Calculated properties

With r2SCAN meta-GGA, we obtain for tetragonal ZrAuSn<sub>2</sub> (space group P4/nmm, no. 129) a rigidity modulus of 43.5 GPa, a modulus of elasticity of 114 GPa, a Poisson's ratio (μ) of 0.31, a ρ<sub>calc</sub> of 10.1 g/cm³, a hydrostatic bulk modulus of 102 GPa and a universal anisotropy index A^U of 0.20.

With r²SCAN+rVV10, we obtain for monoclinic Ag<sub>2</sub>PoSe<sub>3</sub> (space group C2/c, no. 15) a real part of the relative permittivity at 633 nm of -1.8 and an imaginary part of the dielectric constant at a wavelength of 633 nm of 32.

Calculations on orthorhombic Sr<sub>4</sub>Pd<sub>3</sub>Cu (space group Pmm2, no. 25) with r2SCAN meta-GGA yield an ω<sub>p</sub> of 3.51 eV, a √⟨v_F²⟩ of 6.05 ×10⁵ m/s, a product of resistivity and mean free path of 25.2 ×10⁻¹⁶ Ω m², a minimum plasma energy ħω_p of 3.15 eV, a ħω_p (max) of 4.02 eV and a ρλ along the most favorable axis of 21.1 ×10⁻¹⁶ Ω m².

Calculations on monoclinic K<sub>3</sub>MnO<sub>3</sub> (space group P2<sub>1</sub>/c, no. 14) with HSE06 hybrid DFT yield a calculated E<sub>gap</sub> of 3.16 eV.